LDA gives a neutral interstitial Li atom in TeBr4 (space group P-1) (Br-rich environment, 30 atoms per supercell) (remark: doubtful: it includes the strain energy of another functional's geometry) a formation enthalpy of -2.44 eV.
r2SCAN gives Al at the As position (site 2 of 2) in La6GeAs3S2 (space group P-1) (1 of 9 replaced) a substitution energy E_sub of 4.20 eV.
PBEsol gives Zr at the W position in Nb5WC3 (space group P3m1) (1 of 4 replaced) a substitution energy E_sub of -0.70 eV.
PET-MAD-S 1.6 (machine-learned potential) gives a SrAuSn2(001) slab (space group Cmcm) (7.0 Å thick film) a surface energy of 0.61 J m⁻².
optB86b-vdW gives the (10-11) surface of HfCu2 (space group P6/mmm) (15.6 Å film) (remark: doubtful: it includes the strain energy of another functional's geometry) a surface energy of 1.92 J m⁻².
PBEsol predicts that NbIr4Al5 (space group P4/mmm) has a computed band-gap energy of 0.00 eV.
r2SCAN predicts that a BaCdOS(11-20) slab (space group P63mc) (8.3 Å thick film) has a surface energy of 0.59 J m⁻².
LDA predicts that a Cs2Tl3Cl5(100) slab (space group C2/m) (20.0 Å thick film) has an ionisation energy of 5.35 eV.
r2SCAN predicts that Ru at a substitutional site in Al (space group I4/mmm) (Ru doping level: 3.12%) has a N(E) within ~0.4 eV of EF of 0.354 states/eV per atom.
vdW-DF predicts that the (001) surface of Au8InSn2 (space group C2/m) (19.3 Å film) (remark: doubtful: the cells may differ in a second way, such as a distortion that only some of them made, so their differences needn't come from the stated change) has a N(E) within ~0.2 eV of EF of 0.363 states/eV per atom.
HSE06 predicts that vanadium at the Te position in Ag2TeSe4 (space group Pbam) (1 of 4 replaced) (remark: doubtful: it includes the strain energy of another functional's geometry) has a substitution energy E_sub of -3.41 eV.
N12 gives an In3NP2(110) slab (space group Cmc21) (11.5 Å thick film) (remark: doubtful: it includes the strain energy of another functional's geometry) a surface energy of 0.49 J m⁻².
HSE06 gives a neutral Ge-on-Si antisite defect (site 2 of 5) in ordered Ge0.125Si0.875 (space group Pmma) (Si-rich environment, 32 atoms per supercell) (remark: doubtful: it includes the strain energy of another functional's geometry) a formation enthalpy of 0.00 eV.
TASK gives Sc2CrO6 (space group I-42m) a median optical transition energy of 6.337 eV.
MGGAC predicts that a Zr2MoCu(110) slab (space group P4/mmm) (7.1 Å thick film) has a N(E) within ~0.2 eV of EF of 0.978 states/eV per atom.
HISS+SOC gives an IrIn2O6(001) slab (space group Pnnm) (13.1 Å thick film) a computed band-gap energy of 0.00 eV.